| Compound | Space group | Functional | Remark | Heat of formation [eV/atom] |
|---|---|---|---|---|
| SnSi3C2Ge2 | P3m1 | DFT-PBEsol | - | 0.14 |
| CeTi$_{2}$Ge$_{2}$Sb | P4mm | DFT-PBEsol | doubtful: it includes the strain energy of another functional's geometry | -0.44 |
| Cu$_{2}$Mn$_{2}$OF$_{6}$ | Fd$\bar{3}$m | PBE+U | - | -2.05 |
| SnGe7Si2 | R3m | vdW-DF | doubtful: it includes the strain energy of another functional's geometry | 0.08 |
| TiSnAs$_{2}$Te$_{2}$ | Imm2 | r²SCAN+rVV10 | doubtful: it includes the strain energy of another functional's geometry | -0.27 |
| WSMoO$_{9}$ | P2/m | revTPSS | doubtful: it includes the strain energy of another functional's geometry | -1.21 |
| Al3B5N8 | P3m1 | DFT (LDA) | doubtful: it includes the strain energy of another functional's geometry | -0.84 |
| Fe$_{5}$Co$_{2}$PtNi$_{2}$ | P4mm | DFT-PBEsol | - | -0.02 |
| ordered Sn$_{0.125}$Ge$_{0.875}$ | Pmm2 | rev-vdW-DF2 | doubtful: it includes the strain energy of another functional's geometry | 0.05 |
| HfCu$_{3}$ | P6$_{3}$/mmc | DFT-r2SCAN | - | 0.03 |
| Hf$_{3}$Si$_{3}$N$_{8}$ | P$\bar{6}$ | DFT-PBE | - | -1.14 |
| WTaSi$_{2}$ | Pmc2$_{1}$ | DFT-r2SCAN | - | -0.18 |